Simulation summary

DFT (LDA) predicts that In₃Al₂P₅ (R3m) (+1.2% biaxial strain in the (0001) plane) has a conduction-band effective mass of 0.09 m_e. rev-vdW-DF2 gives SnGe₃Br₈ (P6̄m2) a conduction-band effective mass of 1.10 m_e.